Computed values

[RPBE] Hf2ZrVSi4 (space group Pmm2): computed band gap = 0.00 eV
[r²SCAN+D3(BJ)-ATM] Al2BiBr (space group Cm): computed band gap = 0.40 eV